Computed values

cubic RuO₄, biaxial ε_∥ = +2.4%, (111) plane by rev-vdW-DF2 => E_strain 0.427 meV per atom, average in-plane normal stress (+ tensile, − compressive) 0.481 GPa
Co₃PdSi₄ (space group R3, no. 146) by PET-OMat-S (machine-learned potential) => lowest zone-centre optic mode frequency (negative when imaginary) 128.9 cm^-1